hybrid DFT (HSE06) gives LaZrSi [P4/nmm] a density of states within about 0.4 eV of the Fermi level of 0.866 states/eV per atom.